DFT results

Calculations on rhombohedral stannous metaphosphate (SnP2O6) in R-3 with DD-RSH-CAM with spin-orbit coupling yield a calculated band-gap energy of 7.50 eV.
With r2SCAN+rVV10, we obtain for CsAgSe in Cmcm a D_calc of 5.07 g/cc, a formation energy with respect to competing phases of 5 meV per atom and a crystal binding energy relative to isolated atoms of 3.01 eV per atom.
Calculations on trigonal KLaAl4Si4 in P-3m1 with Meep, on r2SCAN yield an extinction ratio of the wire grid at 365 nm of 49.4 dB and a wire-grid polarizer transmittance at 365 nm of 60 %.
Calculations on tetragonal NaCu7Ti2Se8 in P-4m2 (temperature: 300, bands: hse06, carriers: electrons, doping: 19) with r2SCAN's bands fitted to HSE06's (with spin-orbit coupling) yield a SOC-included HSE06 gap of the input bands of 2.20 eV.
With r²SCAN, we obtain for orthorhombic LiBe2AlS4 in Pmn2_1 a D_calc of 2.22 g/cc, a formation energy with respect to competing phases of 46 meV per atom and a crystal binding energy relative to isolated atoms of 4.38 eV per atom.
Calculations on SnGeSeS in P21/m with r2SCAN+rVV10 yield a lattice contribution to the thermal conductivity at room temperature, maximized over direction (Boltzmann equation, r2SCAN functional) of 5.85 W/(m·K).
Calculations on a (10-2) slab of monoclinic mercury(I) molybdate (Hg2MoO4) in P2/c with r²SCAN yield a surface energy σ of 0.18 J/m2.
Calculations on the (0001) surface of NaSnN in R3m with r2SCAN+rVV10 (remark: may be polar) yield a surface energy σ of 0.88 J/m2.
Calculations on orthorhombic rhodium ditelluride (RhTe2) in Pnma with GGA-PBEsol yield a K_0 of 80 GPa.
With r2SCAN+U, we obtain for Y2Cu3O6 in C2/m a formation energy per atom of -2.13 eV per atom.
With r²SCAN, we obtain for monoclinic gadolinium metaborate (GdB3O6) in Cc a formation energy per atom of -2.84 eV per atom.
Calculations on the (10-17) surface of PbGe4Te5 in R3m with r2SCAN+rVV10 yield a surface energy σ of 0.41 J/m2.
With a learned potential, on a structure that the potential relaxed and DFT didn't, we obtain for rhombohedral Hf6MoN7 in R-3 a MLIP-relaxed volume (no DFT relaxation) of 11.34 A^3/atom, a formation energy from a machine-learning potential on its own relaxed structure without DFT relaxation of -1.671 eV per atom and a machine-learned force field energy above the hull of competing phases (MLFF-optimised geometry, not optimised by DFT) of 46 meV per atom.
With r2SCAN with the coupling to phonons, we obtain for rhombohedral NdB2C in R-3m a r2SCAN Sommerfeld coefficient of 3.85 mJ/(mol K²).
Calculations on tetragonal La3CuN3 (210) in P4/mmm with r²SCAN yield a vacuum work function of 2.18 eV.
Calculations on monoclinic Be9Si3N10 in Pm with r2SCAN+rVV10 yield a total magnetic moment per atom of 0.00 μB per atom.
Calculations on tetragonal Th2Ta2ON4S2 in I4/mmm (temperature: 300) with Boltzmann equation in r2SCAN yield an avg. lattice thermal conductivity (LTC) at room temperature with the r2SCAN meta-GGA of 10.9 W/(m·K), a smallest eigenvalue of the κ_L tensor at room temperature (r2SCAN-BTE) of 4.23 W/(m·K), an anisotropy factor κ_lat(max)/κ_lat(min) at room temperature from the BTE with the r2SCAN meta-GGA of 3.38, a mean fractional phonon linewidth at room temperature from r²SCAN Boltzmann transport calculations of 1.28 % and a coherence fraction κ_C/(κ_P + κ_C) at room temperature from r2SCAN BTE calculations of 2.43 %.
Calculations on the (011) surface of Cs2RbInBiAs in Ima2 with r2SCAN+rVV10 (remark: may be polar) yield a surface energy σ of 0.30 J/m2.
With r²SCAN, we obtain for tetragonal VRu2Rh8Ir in P4/mmm an avg. imaginary dielectric constant from band-to-band transitions (800–2500 nm) of 111.7, an average 700–1350 nm optical absorption per particle volume for a small spherical nanoparticle in water of 1.6 μm² per μm³ and an average 400–700 nm optical absorption per particle volume for a small spherical nanoparticle in water of 6.1 μm² per μm³.
Calculations on PtSiS3 in C2/m with r2SCAN+rVV10 yield a V/N of 20.9 A^3/atom.
Calculations on orthorhombic AuAlTe2 in Ibam with r2SCAN+rVV10 yield a formation energy per atom of -0.34 eV per atom.
With r²SCAN, we obtain for cubic KSrNi2H6 (110) in Fm-3m a vacuum work function of 3.04 eV.
Calculations on tetragonal NbAu4 in I4/m with r²SCAN yield a modulus of rigidity of 40 GPa and an E of 110 GPa.
Calculations on SrTeO3 in Pbcn with r2SCANh yield a calculated band-gap energy of 4.43 eV.